Calculated properties

Q: What does PBEsol on r2SCAN geometries give for dissolved K in Cu (Fm-3m) (remark: the same calculation in r2SCAN missed its lab check on differences between solutes)?
A: The activation energy for vacancy-mediated diffusion at equilibrium, referenced to the most stable site is 1.36 eV.